Simulation summary

the aqueous cleavage of the Si-O bond of Si(OH)2F-OSiH3 (a cluster model of SiO2) by water (helped by H2SO4), 3 further explicit waters, etchant at 1 mol/L, its parts already together, associative path
functional: ωB97M-V/C-PCM//B3LYP-D4
remark: this method missed its lab check
free energy of the pre-reaction complex with respect to the isolated reactants at 25 °C: 17.2 kJ mol⁻¹
ΔG‡(TS1) vs. separated reactants (Si–O formation, 25 °C): 51.9 kJ mol⁻¹
G(first intermediate, adduct) − G(separated reactants) at 25 °C: 43.0 kJ mol⁻¹
relative Gibbs energy of TS2 (hydrogen transfer, 25 °C, separated reactants as zero): 69.6 kJ mol⁻¹
second-intermediate free energy referenced to the free reactants (adduct, 25 °C): 71.2 kJ mol⁻¹
Gibbs free energy of the third intermediate (adduct) relative to the separated reactants at 25 °C: 60.8 kJ mol⁻¹

cubic diamond (C), sulfur substitutional, charge +1, 1 unpaired electron, no free-carrier scattering, 1e20 defects/cm³, 300 K, relaxation-time approximation
functional: HSE06 (partly with r2SCAN force constants) + T-matrix and Boltzmann transport
remark: the same calculation in r2SCAN missed its lab check on dopants that give free carriers; leaves out scattering by the defect's spin or reorientation; from a small supercell, whose images affect the defect strongly; the force constants are rough
upper cutoff frequency for 50% of the cumulative phonon thermal conductivity: 5.3 THz
phonon mean free path (MFP) at which cumulative κ reaches 50% of the total: 2000 nm

polar orthorhombic (Pca21) Hf0.5Zr0.5O2 with Mg on 3.12% of the cation sites and compensating vacancies on 1.56% of the O sites, (111) film at +1% biaxial strain, one quasi-random Zr16Hf15MgO63 cell, single domain, axis 1 the long one and 3 along the polarization as counted from fluorite
functional: r2SCAN+rVV10
remark: not checked against measurements
effective piezoelectric coefficient d33,f of a clamped film along the film normal: -1.04 pm/V

B-Ta2O5 [C2/c], interstitial W
functional: r2SCAN with HSE06 band edges
remark: a lower state may be missing; an unsure finite-size correction
zero-phonon line for hole capture in charge state +5: 2.59 eV
Franck–Condon relaxation energy on hole trapping by the +5 charge state: 1.04 eV
average phonon energy ⟨ħω⟩ for hole trapping at a defect of charge +5: 74 meV
lower-bound estimate of the Huang–Rhys parameter S for hole trapping in charge state +5: 14.0
classical activation barrier to radiationless hole capture at a centre of charge +5: 0.57 eV
full width at half maximum of the emission band at 300 K for hole capture at charge +5: 0.69 eV

gas-phase reaction Ti(NMe2)4(NMe3) → Ti(NMe2)4 + NMe3
functional: ωB97M(2)//PBE0-D3(BJ)
remark: not checked against measurements; a ligand is only loosely held
bond dissociation energy at 298 K (as an enthalpy): 16.5 kJ mol⁻¹

reaction MoCp(CO)2(NO)(g) + 3 NH3(g) → Mo(s) + 4 HCN(g) + 3 CO(g) + 5 H2(g)
functional: ωB97M-V with measured sublimation enthalpies
remark: this method missed its lab check
ΔH_298K for the reaction: 5.42 eV

In-site-doped InGaZnO4 (R3m, Ti/(Ti + In) = 6.25 at.%, N_Ti = 7.7×10²⁰ cm⁻³), crystal with Ga and Zn in separate layers, periodic array of neutral dopants, at the undoped r2SCAN lattice, no spin-orbit coupling
functional: LAK on r2SCAN geometries
remark: the same calculation in HSE06 missed its lab check; dopant states pin the Fermi level, so the carrier count is an estimate
calculated doping-induced change in the separation of the host-like conduction and valence band edges: 0.019 eV

the gas-phase dissociative ionization e⁻ + SiHI → SiI⁺ + H + 2 e⁻
functional: PBE0-D3(BJ)//ωB97X-D3(BJ)
remark: not checked against measurements
thermodynamic threshold (T = 0 K): 10.22 eV

lone copper adatom at a B step on Cu(111) whose edge has tin in every second site
functional: transition-state theory on r2SCAN+rVV10
remark: this method missed its lab check on barriers; the adatom is metastable, as it's lower once it enters or rearranges the surface; the added element's arrangement is assumed
hop frequency per pathway for crossing the descending step at 25 °C: 31 s⁻¹
hop frequency per pathway for crossing the descending step at 100 °C: 4900 s⁻¹
hop frequency per pathway for crossing the descending step at 250 °C: 1.6e+06 s⁻¹
hop frequency per pathway for crossing the descending step at 400 °C: 3.9e+07 s⁻¹

pair of neutral As and Ta atoms in vacuum, lowest electronic state found, positive if the Ta end is positive
functional: scalar-relativistic r2SCAN
permanent dipole moment (PDM) at R = 0.8 Å: 3.31 D
permanent dipole moment (PDM) at R = 0.9 Å: 3.00 D
permanent dipole moment (PDM) at R = 1 Å: 0.41 D
permanent dipole moment (PDM) at R = 1.1 Å: 0.58 D
permanent dipole moment (PDM) at R = 1.2 Å: -1.37 D
permanent dipole moment (PDM) at R = 1.3 Å: -0.83 D

a-Si3N4 slab terminated by NH2 (4.3 nm⁻²) and NH (4.3 nm⁻²), reaction [C6H4N3]* + HfCl4 → Cl* + [C6H4N3]HfCl3 at a full inhibitor layer of benzotriazole (bound by benzotriazole + NH2* → C6H4N3* + NH3; 3.4 per nm²), 1.16 nm² cell, gas at 10 Pa
functional: transition-state theory on HSE06-D3(BJ)//r2SCAN+rVV10
remark: not checked against measurements; its edge-sharing tetrahedra may be unusually reactive; one patch of a glass that a learned potential made; the slab has a lower form; with estimated vibrations
lg(r_net / s⁻¹) per site, competing pathways excluded, T = 150 °C: -15.1
lg(r_net / s⁻¹) per site, competing pathways excluded, T = 250 °C: -12.5
lg(r_net / s⁻¹) per site, competing pathways excluded, T = 350 °C: -10.8

amorphous mixed oxide of indium, gallium and zinc in the atomic proportions 2:1:1, Ga atom (bonded to 5 O and 1 H; to 5 O without the defect; 2.05 Å from the defect) at interstitial H (charge -1; as H on metal; nearest metals Zn at 1.5 Å, Ga at 2.1 Å, In at 2.6 Å, In at 3.2 Å and Ga at 3.5 Å)
functional: DFT (r2SCAN)
remark: such values missed their lab check; a learned potential made the glass; usually not the lowest form at this charge
⁷¹Ga QCC (C_Q): 16.1 MHz
EFG asymmetry parameter η: 0.19

gaseous AlBr3(thf), name: tribromo(tetrahydrofuran)aluminium
functional: ωB97M-V without VV10//ωB97X-D3(BJ)
dipole moment: 7.39 D

CdI2-type CoO2
functional: rev-vdW-DF2
remark: has imaginary modes; open d shells are described poorly without a U; only collinear orders in a small cell were searched
net moment m per formula unit: 0.78 μB
maximum atomic magnetic moment μ_max: 0.59 μB

an adlayer of CH3 on Ir(111), 1.03 nm² cell
functional: RPBE//rev-vdW-DF2
remark: the surface itself rearranges; a forced packing, past saturation
average chemisorption or physisorption energy per adsorbate at 12.6 per nm², negative if bound: -0.52 eV

gaseous SnMe3I, name: iodotrimethyltin
functional: ωB97M-V without VV10//ωB97X-D3(BJ)
dipole moment: 3.07 D

the aqueous cleavage of the Si-O bond of Si(C3H7)(OH)2-OSiH3 (a cluster model of a low-k film or a silane's monolayer) by HF, 3 further explicit waters, etchant at 1 mol/L, associative path
functional: ωB97M-V/SMD//B3LYP-D4
remark: this method missed its lab check
ΔE‡_elec(gas) contribution to ΔG‡ (25 °C): 14.4 kJ mol⁻¹
implicit solvation term in ΔG‡ (25 °C): -13.3 kJ mol⁻¹
ΔZPE term of the free-energy barrier ΔG‡ at 25 °C: 9.5 kJ mol⁻¹
thermal enthalpy part of the Gibbs energy barrier at 25 °C: -1.6 kJ mol⁻¹
−TΔS‡ at 25 °C: 55.6 kJ mol⁻¹

RuAl thermal ALD with alternating RuO4 and Al(CH3)3 pulses, RuO4 first, on Al-terminated RuAl(100), doses: 10 Pa for 2 s then 100 Pa for 10 s, with 5 s purges
functional: a mean-field microkinetic model on RPBE//rev-vdW-DF2 (worse than guessing on published processes)
remark: this model missed its lab check; saturation is unsure, as dense layers rebuild the surface; no growth of RuAl, with solid Al2O3 favoured; that may be false, as this functional puts deposition too far uphill; the co-reactant alone keeps depositing its own metal
net per-cycle Al growth at 400 °C: 0.00 atoms/nm²
net per-cycle Ru growth at 400 °C: 0.00 atoms/nm²

a-InZnO (In:Zn = 2:1), metal atom (of those within 4 Å) whose 1s level changes most at interstitial H (charge +1)
functional: HSE06 ΔSCF on r2SCAN geometries
remark: not checked against measurements; a learned potential made the glass; some sites include a lasting rearrangement of the glass
1σ scatter in ΔEB(In 3d) over 4 sites where the atom is In: 0.19 eV
1σ scatter in ΔEB(Zn 2p) over 4 sites where the atom is Zn: 0.22 eV

amorphous InGaZnO4, O atom (of a hydroxyl; neighbours Ga at 2.00 Å (which has 5 O), In at 2.28 Å (5 O); H at 0.982 Å; 0.98 Å from the defect) at interstitial H (charge +1; as a hydroxyl; nearest metals Ga at 2.4 Å, In at 2.6 Å, Ga at 2.8 Å, Ga at 2.9 Å and Zn at 3.0 Å)
functional: DFT (r2SCAN)
remark: not checked against measurements; a learned potential made the glass; includes a lasting rearrangement of the glass; without the cell's charged background, about 0.2 eV higher per unit of positive charge; with the core hole its sign may differ
initial-state O 1s core-level shift (CLS) from the mean O binding energy in the defect-free film: 0.13 eV
initial-state O 1s core-level binding energy shift relative to the same atom in the defect-free structure: 0.80 eV

gaseous Mg(MeCp)2
functional: PBE0-D3(BJ)
shortest Mg-C bond in the coordination sphere of the central atom: 2.310 Å
largest Mg-C separation between central Mg and a ligand C: 2.336 Å
intrinsic atomic orbital partial charge on the central magnesium: 1.79 e
net Bader charge on the Mg center: 1.71 e

gas-phase dissociation SiPhF3⁺ → SiF3⁺ + Ph
functional: ωB97M-V//ωB97X-D3(BJ)
remark: not checked against measurements
E_diss at 0 K: 4.34 eV

V_O in amorphous In-Zn-O (In:Zn = 1:5 at. ratio), mean over sites
functional: DFT (r2SCAN)
remark: a learned potential made the glass; not checked against measurements
Ea,min (single vacancy hop, q = +2): 0.62 eV

zinc blende ZnO doped with 25% Mg on the cation sites, stress-free, one quasi-random Zn36Mg12O48 cell
functional: HSE06 on r2SCAN+rVV10 geometries
remark: not checked against measurements
E_VBM − E_VBM(wurtzite), aligned at the anions: 0.03 eV
conduction band minimum relative to that of the wurtzite phase, anion-aligned: -0.12 eV